{"formula": "t-Hf₀.₅Zr₀.₅O₂ (101) slab in vacuum (P42/nmc, 6 cation layers)", "case": "hkl in the 3.6 × 3.6 × 5.2 Å setting, alternating-plane Hf/Zr ordering, unpassivated, 2 Sc-substituted Hf sites and 1 O vacancy per 45 Å² cell, dopants in the first cation layer from the surface", "xc": "r2SCAN+rVV10", "remark": "not checked against measurements; the doped film is only metastable", "Sc substitution energy, bixbyite-structure Sc₂O₃ consumed and monoclinic HfO₂ produced [eV per Sc]": -0.137, "dopant-induced shift in the vacuum-level step ΔE_vac (dopant side minus far side) [eV]": -0.22}
{"formula": "freestanding GaN thin film with (101̄0) orientation and 6 cation layers derived from the wurtzite structure (P63mc)", "case": "2×1 cell, bare, 1 Sc_Ga per 33 Å² cell, dopants in the second cation layer", "xc": "r2SCAN on r2SCAN+rVV10 geometries", "remark": "not checked against measurements", "solution energy (taking up rock-salt ScN and giving off wurtzite GaN) [eV per Sc]": 0.982, "dopant-induced shift in the vacuum-level step ΔE_vac (dopant side minus far side) [eV]": -0.22}
{"formula": "freestanding AlN thin film with (0001) orientation and 7 cation layers derived from the wurtzite structure (P63mc)", "case": "2×2 lateral cell, 3 adsorbed OH⁻ on the positive polar face and 3 H⁺ on the negative one, 1 Sc on Al sites per 33 Å² in the first cation layer of the positive face", "xc": "one-shot HSE06 on r2SCAN+rVV10 orbitals and geometries", "remark": "not checked against measurements; includes a lasting rearrangement of the host", "solution energy (taking up rock-salt ScN and giving off wurtzite AlN) [eV per Sc]": -0.599}